| compound | symmetry | case | theory | ΔE$_{sub}$ [eV] |
|---|---|---|---|---|
| NaZnSb | P4/nmm | gallium incorporated on the zinc sublattice (Ga$_{\mathrm{Zn}}$), 1 out of 8 | r2SCAN | 0.35 |
| HfTiS2Se2 | P3m1 | As substituting for S (next to 3 Hf), 1 in 8 | rVV10 | 2.53 |
| Pd6Ge2Si | P3 | Al substituting for Ge (9-fold site), 1 in 6 | PBEsol | -0.49 |
| HfPdSi | Pnma | tin incorporated on the silicon sublattice (Sn$_{\mathrm{Si}}$), 1 out of 8 | MACE-MPA-0 (machine-learned potential) | 1.46 |